[HSE06] tetragonal Sn3Ge2Si (I-4m2), (100) facet, 4.3-Å-thick slab passivated with hydrogen: electron affinity = 2.98 eV
[PET-OMat-S (machine-learned potential)] orthorhombic MnSnSb2O8 (Cmmm), (010) facet, 10.2 Å thick film (remark: not the ground state): surface energy = 0.49 J/m²